a-InGaZnO (In:Ga:Zn = 4:2:3), In atom (with a share of the trapped electrons; neighbours O at 2.16, 2.18, 2.24, 2.25 and 2.28 Å; nearest metal In at 2.80 Å; 4.8 Å from the defect) at interstitial H (charge -1; as a hydroxyl; nearest metals In at 2.6 Å, In at 2.7 Å, In at 2.8 Å, In at 2.8 Å and Zn at 3.1 Å) | DFT-r2SCAN (remark: a learned potential made the glass; it may ionize in a larger cell; metals trap two of the electrons, and in HSE06 such forms are almost never as stable as charge +1; includes a lasting rearrangement of the glass) | change in atomic-sphere s occupancy Δn_s (same atom, with the defect minus without) 0.08
amorphous ternary oxide containing indium and zinc in a mole ratio of 1 to 3, Zn atom (with a share of the trapped electrons; neighbours O at 1.95, 1.98 and 2.10 Å; nearest metal Zn at 2.51 Å; 1.63 Å from the defect) at an O vacancy (charge 0; the missing O was bonded to 2 In and 2 Zn; nearest metals Zn at 1.6 Å, In at 2.0 Å, Zn at 2.2 Å, In at 2.6 Å and Zn at 2.7 Å) | DFT-r2SCAN (remark: a learned potential made the glass; it may ionize in a larger cell) | change in atomic-sphere s occupancy Δn_s (same atom, with the defect minus without) 0.06
amorphous ternary oxide containing indium and gallium in a mole ratio of 2 to 1, In atom (with a share of the trapped electrons; neighbours O at 2.11, 2.17, 2.33, 2.37 and 2.44 Å; nearest metal Ga at 2.60 Å; 2.51 Å from the defect) at interstitial H (charge -1; as a hydroxyl; nearest metals In at 2.4 Å, In at 2.5 Å, In at 2.6 Å, Ga at 2.8 Å and In at 3.1 Å) | DFT-r2SCAN (remark: a learned potential made the glass; the structure isn't a minimum in HSE06; it may ionize in a larger cell; metals trap two of the electrons, and in HSE06 such forms are almost never as stable as charge +1) | change in atomic-sphere s occupancy Δn_s (same atom, with the defect minus without) 0.08
amorphous In-Ga-Zn oxide (In:Ga:Zn = 2:1:1), In atom (with a share of the trapped electrons; neighbours O at 2.11, 2.13 and 2.31 Å; nearest metal In at 2.95 Å; 3.27 Å from the defect) at interstitial H (charge -1; as a hydroxyl; nearest metals In at 2.4 Å, In at 2.6 Å, Zn at 2.6 Å, In at 2.6 Å and In at 3.3 Å) | DFT-r2SCAN (remark: a learned potential made the glass; it may ionize in a larger cell; metals trap two of the electrons, and in HSE06 such forms are almost never as stable as charge +1) | change in atomic-sphere s occupancy Δn_s (same atom, with the defect minus without) 0.21
a-InGaZnO (In:Ga:Zn = 5:1:3), Zn atom (with a share of the trapped electrons; neighbours O at 1.98, 2.02 and 2.09 Å; nearest metal In at 2.64 Å; 2.36 Å from the defect) at interstitial H (charge -1; as a hydroxyl; nearest metals Zn at 2.4 Å, Zn at 2.5 Å, In at 2.5 Å, In at 2.9 Å and In at 3.3 Å) | DFT-r2SCAN (remark: a learned potential made the glass; it may ionize in a larger cell; metals trap two of the electrons, and in HSE06 such forms are almost never as stable as charge +1; includes a lasting rearrangement of the glass) | change in atomic-sphere s occupancy Δn_s (same atom, with the defect minus without) 0.09
amorphous InGaZnO4 of low density (5.24 g/cm³), In atom (with a share of the trapped electrons; neighbours O at 2.07, 2.22 and 2.26 Å; nearest metal In at 2.81 Å; 4.02 Å from the defect) at an O vacancy holding one H (charge -1; as H on metal; the missing O was bonded to 2 Ga and 1 Zn; nearest metals Ga at 1.8 Å, Zn at 2.0 Å, Ga at 2.8 Å, Zn at 3.1 Å and Zn at 3.6 Å) | DFT-r2SCAN (remark: a learned potential made the glass; it may ionize in a larger cell; metals trap two of the electrons, and in HSE06 such forms are almost never as stable as charge +1) | change in atomic-sphere s occupancy Δn_s (same atom, with the defect minus without) 0.24
a-InGaZnO (In:Ga:Zn = 5:1:6), Zn atom (with a share of the trapped electrons; neighbours O at 1.93, 2.03 and 2.08 Å; nearest metal In at 2.59 Å; 4.19 Å from the defect) at interstitial H (charge -1; as a hydroxyl; nearest metals In at 2.6 Å, Zn at 2.6 Å, In at 2.7 Å, Zn at 2.7 Å and In at 2.8 Å) | DFT-r2SCAN (remark: a learned potential made the glass; the structure isn't a minimum in HSE06; it may ionize in a larger cell; metals trap two of the electrons, and in HSE06 such forms are almost never as stable as charge +1) | change in atomic-sphere s occupancy Δn_s (same atom, with the defect minus without) 0.07
a-InGaZnO (In:Ga:Zn = 3:1:1), In atom (with a share of the trapped electrons; neighbours O at 2.06, 2.27, 2.27 and 2.65 Å; nearest metal Ga at 2.91 Å; 3.59 Å from the defect) at interstitial H (charge -1; as a hydroxyl; nearest metals Ga at 2.4 Å, Zn at 2.7 Å, Ga at 2.8 Å, Zn at 2.8 Å and Zn at 3.0 Å) | DFT-r2SCAN (remark: a learned potential made the glass; it may ionize in a larger cell; metals trap two of the electrons, and in HSE06 such forms are almost never as stable as charge +1; includes a lasting rearrangement of the glass) | change in atomic-sphere s occupancy Δn_s (same atom, with the defect minus without) 0.20
amorphous form of In₂O₃, In atom (with a share of the trapped electrons; neighbours O at 2.16, 2.20, 2.27 and 2.33 Å; nearest metal In at 2.85 Å; 4.42 Å from the defect) at interstitial H (charge -1; as a hydroxyl; nearest metals In at 2.2 Å, In at 2.4 Å, In at 2.5 Å, In at 3.0 Å and In at 3.4 Å) | DFT-r2SCAN (remark: a learned potential made the glass; it may ionize in a larger cell; metals trap two of the electrons, and in HSE06 such forms are almost never as stable as charge +1) | change in atomic-sphere s occupancy Δn_s (same atom, with the defect minus without) 0.17
amorphous Ga2O3, Ga atom (with a share of the trapped electrons; neighbours O at 1.84, 1.89 and 1.93 Å; nearest metal Ga at 2.49 Å; 1.61 Å from the defect) at an O vacancy (charge 0; the missing O was bonded to 3 Ga; nearest metals Ga at 1.6 Å, Ga at 1.6 Å, Ga at 3.0 Å, Ga at 3.1 Å and Ga at 3.8 Å) | DFT-r2SCAN (remark: a learned potential made the glass) | change in atomic-sphere s occupancy Δn_s (same atom, with the defect minus without) 0.12
amorphous In-Ga oxide (In:Ga = 1:5), Ga atom (with a share of the trapped electrons; neighbours O at 1.98, 2.04, 2.04 and 2.05 Å; nearest metal Ga at 2.56 Å; 1.64 Å from the defect) at an O vacancy (charge 0; the missing O was bonded to 3 Ga; nearest metals Ga at 1.5 Å, Ga at 1.6 Å, Ga at 2.3 Å, In at 3.1 Å and Ga at 3.4 Å) | DFT-r2SCAN (remark: a learned potential made the glass) | change in atomic-sphere s occupancy Δn_s (same atom, with the defect minus without) 0.10
amorphous In-Ga-Zn oxide (In:Ga:Zn = 1:3:2), In atom (with a share of the trapped electrons; neighbours O at 2.28, 2.31, 2.48 and 2.55 Å; nearest metal Zn at 3.18 Å; 3.47 Å from the defect) at interstitial H (charge -1; as a hydroxyl; nearest metals Zn at 2.2 Å, Ga at 2.5 Å, Ga at 2.7 Å, In at 2.8 Å and Ga at 3.0 Å) | DFT-r2SCAN (remark: a learned potential made the glass; it may ionize in a larger cell; metals trap two of the electrons, and in HSE06 such forms are almost never as stable as charge +1; includes a lasting rearrangement of the glass) | change in atomic-sphere s occupancy Δn_s (same atom, with the defect minus without) 0.35
amorphous ternary oxide containing indium and gallium in a mole ratio of 1 to 2, In atom (with a share of the trapped electrons; neighbours O at 2.12, 2.17, 2.26 and 2.37 Å; nearest metal In at 2.77 Å; 2.68 Å from the defect) at interstitial H (charge -1; as a hydroxyl; nearest metals Ga at 2.3 Å, Ga at 2.5 Å, In at 2.7 Å, Ga at 2.9 Å and In at 3.1 Å) | DFT-r2SCAN (remark: a learned potential made the glass; metals trap two of the electrons, and in HSE06 such forms are almost never as stable as charge +1) | change in atomic-sphere s occupancy Δn_s (same atom, with the defect minus without) 0.12
a-InGaZnO (In:Ga:Zn = 4:1:1), In atom (with a share of the trapped electrons; neighbours O at 2.12, 2.16, 2.22 and 2.35 Å; nearest metal In at 2.86 Å; 1.89 Å from the defect) at an O vacancy (charge 0; the missing O was bonded to 3 In; nearest metals In at 1.5 Å, In at 1.9 Å, In at 2.9 Å, In at 3.5 Å and In at 3.7 Å) | DFT-r2SCAN (remark: a learned potential made the glass; the structure isn't a minimum in HSE06) | change in atomic-sphere s occupancy Δn_s (same atom, with the defect minus without) 0.10
a-InGaZnO (In:Ga:Zn = 3:1:2), In atom (with a share of the trapped electrons; neighbours O at 2.06, 2.07, 2.17, 2.26 and 2.27 Å; nearest metal In at 3.02 Å; 4.7 Å from the defect) at an O vacancy holding one H (charge -1; as H on metal; the missing O was bonded to 2 In, 1 Ga and 1 Zn; nearest metals Zn at 1.9 Å, Ga at 2.0 Å, In at 2.1 Å, In at 2.4 Å and Ga at 3.4 Å) | DFT-r2SCAN (remark: a learned potential made the glass; it may ionize in a larger cell; metals trap two of the electrons, and in HSE06 such forms are almost never as stable as charge +1) | change in atomic-sphere s occupancy Δn_s (same atom, with the defect minus without) 0.05
amorphous In-Ga-Zn oxide (In:Ga:Zn = 1:3:6), In atom (with a share of the trapped electrons; neighbours O at 2.14, 2.20, 2.27 and 2.35 Å; nearest metal Zn at 2.58 Å; 3.4 Å from the defect) at an O vacancy holding one H (charge -1; as H on metal; the missing O was bonded to 1 In, 1 Ga and 1 Zn; nearest metals Ga at 2.1 Å, Zn at 2.3 Å, Zn at 3.1 Å, In at 3.4 Å and Zn at 3.5 Å) | DFT-r2SCAN (remark: a learned potential made the glass; it may ionize in a larger cell; metals trap two of the electrons, and in HSE06 such forms are almost never as stable as charge +1) | change in atomic-sphere s occupancy Δn_s (same atom, with the defect minus without) 0.21
amorphous Ga-Zn oxide (Ga:Zn = 1:2), Zn atom (with a share of the trapped electrons; neighbours O at 1.95 and 2.09 Å; nearest metal Ga at 2.49 Å; 1.45 Å from the defect) at an O vacancy (charge 0; the missing O was bonded to 1 Ga and 2 Zn; nearest metals Zn at 1.4 Å, Ga at 1.5 Å, Zn at 2.2 Å, Ga at 3.2 Å and Ga at 3.5 Å) | DFT-r2SCAN (remark: a learned potential made the glass) | change in atomic-sphere s occupancy Δn_s (same atom, with the defect minus without) 0.10
a-InGaZnO (In:Ga:Zn = 2:1:2), Ga atom (with a share of the trapped electrons; neighbours O at 1.86, 1.91 and 1.91 Å; nearest metal Ga at 2.57 Å; 1.65 Å from the defect) at an O vacancy (charge 0; the missing O was bonded to 2 Ga and 1 Zn; nearest metals Ga at 1.4 Å, Ga at 1.7 Å, Zn at 2.0 Å, Zn at 3.0 Å and In at 3.2 Å) | DFT-r2SCAN (remark: a learned potential made the glass) | change in atomic-sphere s occupancy Δn_s (same atom, with the defect minus without) 0.06
amorphous In-Ga-Zn oxide (In:Ga:Zn = 10:1:1), In atom (with a share of the trapped electrons; neighbours O at 2.21, 2.22, 2.22 and 2.29 Å; nearest metal Zn at 3.04 Å; 1.96 Å from the defect) at an O vacancy (charge 0; the missing O was bonded to 3 In; nearest metals In at 2.0 Å, In at 2.1 Å, In at 2.3 Å, In at 2.9 Å and Zn at 3.2 Å) | DFT-r2SCAN (remark: a learned potential made the glass; it may ionize in a larger cell) | change in atomic-sphere s occupancy Δn_s (same atom, with the defect minus without) 0.10
amorphous ternary oxide containing gallium and zinc in a mole ratio of 2 to 1, Ga atom (with a share of the trapped electrons; neighbours O at 1.89, 1.95, 2.00 and 2.02 Å; nearest metal Ga at 2.57 Å; 1.74 Å from the defect) at an O vacancy (charge 0; the missing O was bonded to 3 Ga; nearest metals Ga at 1.6 Å, Ga at 1.7 Å, Ga at 2.4 Å, Ga at 2.8 Å and Zn at 3.1 Å) | DFT-r2SCAN (remark: a learned potential made the glass; includes a lasting rearrangement of the glass) | change in atomic-sphere s occupancy Δn_s (same atom, with the defect minus without) 0.07
amorphous ternary oxide containing indium and gallium in a mole ratio of 1 to 1, Ga atom (with a share of the trapped electrons; neighbours O at 1.88, 1.88 and 1.94 Å; nearest metal Ga at 2.58 Å; 1.59 Å from the defect) at an O vacancy (charge 0; the missing O was bonded to 1 In and 2 Ga; nearest metals Ga at 1.5 Å, Ga at 1.6 Å, In at 2.3 Å, In at 3.5 Å and Ga at 3.6 Å) | DFT-r2SCAN (remark: a learned potential made the glass; includes a lasting rearrangement of the glass) | change in atomic-sphere s occupancy Δn_s (same atom, with the defect minus without) 0.07
a-InGaZnO (In:Ga:Zn = 1:2:1), Ga atom (with a share of the trapped electrons; neighbours O at 1.84, 1.84 and 1.89 Å; nearest metal In at 2.59 Å; 1.61 Å from the defect) at an O vacancy (charge 0; the missing O was bonded to 1 In, 1 Ga and 1 Zn; nearest metals Ga at 1.6 Å, Zn at 1.8 Å, In at 2.0 Å, Zn at 3.4 Å and Ga at 3.5 Å) | DFT-r2SCAN (remark: a learned potential made the glass) | change in atomic-sphere s occupancy Δn_s (same atom, with the defect minus without) 0.06
amorphous Ga-Zn oxide (Ga:Zn = 1:5), Zn atom (with a share of the trapped electrons; neighbours O at 1.99, 2.00 and 2.12 Å; nearest metal Zn at 2.46 Å; 1.77 Å from the defect) at an O vacancy holding one H (charge -1; as H on metal; the missing O was bonded to 4 Zn; nearest metals Zn at 1.4 Å, Zn at 1.6 Å, Zn at 1.8 Å, Zn at 2.2 Å and Zn at 3.6 Å) | DFT-r2SCAN (remark: a learned potential made the glass; metals trap two of the electrons, and in HSE06 such forms are almost never as stable as charge +1) | change in atomic-sphere s occupancy Δn_s (same atom, with the defect minus without) 0.06
a-InGaZnO (In:Ga:Zn = 1:1:4), Zn atom (with a share of the trapped electrons; neighbours O at 1.94, 2.02 and 2.26 Å; nearest metal Ga at 2.62 Å; 1.51 Å from the defect) at an O vacancy (charge 0; the missing O was bonded to 1 In, 1 Ga and 1 Zn; nearest metals Ga at 1.4 Å, Zn at 1.5 Å, In at 2.8 Å, Ga at 3.3 Å and Zn at 3.5 Å) | DFT-r2SCAN (remark: a learned potential made the glass) | change in atomic-sphere s occupancy Δn_s (same atom, with the defect minus without) 0.05
amorphous ternary oxide containing indium and gallium in a mole ratio of 3 to 1, Ga atom (with a share of the trapped electrons; neighbours O at 1.83, 1.91 and 1.93 Å; nearest metal In at 2.75 Å; 2.83 Å from the defect) at interstitial H (charge -1; as a hydroxyl; nearest metals In at 2.6 Å, Ga at 2.8 Å, Ga at 2.8 Å, In at 2.9 Å and Ga at 3.0 Å) | DFT-r2SCAN (remark: a learned potential made the glass; it may ionize in a larger cell; metals trap two of the electrons, and in HSE06 such forms are almost never as stable as charge +1) | change in atomic-sphere s occupancy Δn_s (same atom, with the defect minus without) 0.07